KRbSn2O3 (space group R-3m) was studied in DFT-PBEsol, where its a equals 6.048 Å and its unit cell dimension c equals 14.65 Å.